Q: What does HSE06 give for AgCd2PuO6 in R3?
A: The calculated band gap is 1.7 eV.

Task: estimate the r2SCAN result for Sc2SnS in R3m.
Answer: calculated band gap 0.0 eV

Q: What does HSE06 give for Sr2PtInO6 in P2_1/c?
A: The calculated band gap is 0.6 eV.

Task: estimate the HSE06 result for La3SnS6 in Cmc2_1.
Answer: calculated band gap 0.0 eV

Q: What does HSE06 give for LiTlInCl6 in P312?
A: The calculated band gap is 0.5 eV.

Q: What does HSE06 give for MgZr(SO4)3 in R3c?
A: The calculated band gap is 6.0 eV.

Task: estimate the HSE06 result for SrY2IrO6 in P2_1/c.
Answer: calculated band gap 1.8 eV

Task: estimate the HSE06 result for CuHg2InSe4 in Cm.
Answer: calculated band gap 0.2 eV

Task: estimate the HSE06 result for Ce3MnGaS7 in P63.
Answer: calculated band gap 3.0 eV

Task: estimate the HSE06 result for BaAgF6 in P-1.
Answer: calculated band gap 2.2 eV

Task: estimate the HSE06 result for La3BiSe6 in Cmc21.
Answer: calculated band gap 2.0 eV

Task: estimate the HSE06 result for K2CuBr2Cl2 in Cmmm.
Answer: calculated band gap 2.4 eV

Task: estimate the r2SCAN result for Ba5LaPt4 in C2/m.
Answer: calculated band gap 0.0 eV

Q: What does HSE06 give for Sc3N2 in R-3m?
A: The calculated band gap is 0.0 eV.

Q: What does r2SCAN give for Pd2AuIn in Fm-3m?
A: The calculated band gap is 0.0 eV.

Task: estimate the r2SCAN result for alpha-CuMoO4 in P-1.
Answer: calculated band gap 1.2 eV